First-principles data

| crystal | symmetry | functional | V/N [Å³ per atom] |
|---|---|---|---|
| C26H16O2 | P2/c | r2SCAN+D4 | 9.4 |